Q: What does DFT (PBEsol) give for vanadium-site Ti (Ti_V) (site 2 of 4) in trigonal AlV₈Nb₃ (space group P3m1) (1 in every 24 substituted)?
A: The mean density of states in a window of roughly ±0.4 eV centred on EF is 1.128 states/eV per atom.

Q: What does HSEsol give for a neutral Ni-on-Ti antisite (Ni_Ti) (15-fold site) in monoclinic SnNiTi₁₀Sb₄ (space group C2) (periodic cell with 32 atoms)?
A: The mean density of states in a window of roughly ±0.4 eV centred on EF is 0.614 states/eV per atom.

Task: estimate the HSE06 hybrid DFT result for a neutral Ag vacancy (V_Ag) (next to 6 Ag and 6 Cu) in orthorhombic AlCu₅Ag₆ (space group Amm2) (periodic cell with 36 atoms).
Answer: mean density of states in a window of roughly ±0.4 eV centred on EF 0.254 states/eV per atom

Q: What does DFT (PBEsol) give for La-site Ta (Ta_La) in T′-phase CuLa₂O₄ (1 in every 10 substituted)?
A: The mean density of states in a window of roughly ±0.4 eV centred on EF is 0.091 states/eV per atom.

Task: estimate the SOGGA result for V6WMo (space group Amm2).
Answer: mean density of states in a window of roughly ±0.4 eV centred on EF 1.283 states/eV per atom

Q: What does WC give for Zn substituting for Li in Li3SrTa4O12 (space group Im-3) (1 in 6)?
A: The mean density of states in a window of roughly ±0.4 eV centred on EF is 0.173 states/eV per atom.

Task: estimate the DFT (PBEsol) result for tetragonal USiS (space group P4/nmm).
Answer: mean density of states in a window of roughly ±0.4 eV centred on EF 1.589 states/eV per atom, spin polarization ratio near the Fermi energy 51.64 % and highest spin moment of any atom 1.372 μ_B

Task: estimate the HSE06 hybrid DFT result for TaNbRu5Co (space group P4/mmm).
Answer: mean density of states in a window of roughly ±0.4 eV centred on EF 0.840 states/eV per atom

Task: estimate the r2SCAN+rVV10 result for monoclinic TaZrHfTe₄Se₂ (space group Cm).
Answer: mean density of states in a window of roughly ±0.4 eV centred on EF 0.381 states/eV per atom and mixing enthalpy with respect to Cm HfZrTaTe₆ and Cm HfZrTaSe₆ 0.831 meV/atom

Task: estimate the r2SCAN+SOC result for tetragonal Pd₉PtNb₂ (space group P4/mmm).
Answer: mean density of states in a window of roughly ±0.4 eV centred on EF 0.489 states/eV per atom

Task: estimate the optB88-vdW result for tetragonal Ni₂YbB₂C (space group I4/mmm).
Answer: mean density of states in a window of roughly ±0.4 eV centred on EF 0.252 states/eV per atom

Q: What does HSE06 hybrid DFT give for Fe substituting for Rh in RhPt3 (space group I4/mmm) (1 in 8)?
A: The mean density of states in a window of roughly ±0.4 eV centred on EF is 0.573 states/eV per atom, the spin polarization ratio near the Fermi energy is -41.82 %, the total spin magnetic moment of the cell is 26.56 μ_B and the highest spin moment of any atom is 3.764 μ_B.

Q: What does HSE03 give for monoclinic NbZr₅B₅ (space group C2/m)?
A: The mean density of states in a window of roughly ±0.4 eV centred on EF is 0.407 states/eV per atom.

Q: What does r2SCAN+rVV10 give for Pt-site Sb (Sb_Pt) in moncheite (PtTe₂) (1 in every 9 substituted)?
A: The mean density of states in a window of roughly ±0.4 eV centred on EF is 0.368 states/eV per atom.

Task: estimate the DFT-LDA result for a neutral Ba-on-Y antisite (Ba_Y) in trigonal Cu₂YBaGe₂ (space group P-3m1) (periodic cell with 24 atoms).
Answer: mean density of states in a window of roughly ±0.4 eV centred on EF 0.581 states/eV per atom

Q: What does HSE06 hybrid DFT give for hexagonal Zr₂Hf (space group P-62m)?
A: The mean density of states in a window of roughly ±0.4 eV centred on EF is 0.667 states/eV per atom.

Q: What does r2SCAN+SOC give for orthorhombic Ga₄NAs₃ (space group Amm2)?
A: The mean density of states in a window of roughly ±0.4 eV centred on EF is 0.109 states/eV per atom.

Task: estimate the DFT (PBEsol) result for orthorhombic Ni₅Pd₄Co₇ (space group Pmm2).
Answer: mean density of states in a window of roughly ±0.4 eV centred on EF 1.138 states/eV per atom, spin polarization ratio near the Fermi energy -68.90 % and highest spin moment of any atom 1.856 μ_B

Task: estimate the HSEsol result for monoclinic RhZrMg₂ (space group C2/m).
Answer: mean density of states in a window of roughly ±0.4 eV centred on EF 0.423 states/eV per atom

Task: estimate the HSE06 hybrid DFT result for La2Ir4GeAs3 (space group P-4m2).
Answer: mean density of states in a window of roughly ±0.4 eV centred on EF 0.355 states/eV per atom

Task: estimate the vdW-DF3-opt1 result for orthorhombic WV₂Si₆ (space group C222).
Answer: mean density of states in a window of roughly ±0.4 eV centred on EF 0.413 states/eV per atom

Q: What does DFT-LDA give for hexagonal V₂WTaS₈ (space group P-6m2)?
A: The mean density of states in a window of roughly ±0.4 eV centred on EF is 0.515 states/eV per atom, the spin polarization ratio near the Fermi energy is -5.42 % and the highest spin moment of any atom is 0.501 μ_B.

Q: What does mTASK give for a neutral Ge-on-Al antisite in YAlGe (space group I4/mmm) (30-atom cell)?
A: The mean density of states in a window of roughly ±0.4 eV centred on EF is 0.324 states/eV per atom.

Task: estimate the r2SCAN meta-GGA result for Ni-site Al (Al_Ni) in tetragonal NiMgSi (space group P4/nmm) (1 in every 8 substituted).
Answer: mean density of states in a window of roughly ±0.4 eV centred on EF 0.448 states/eV per atom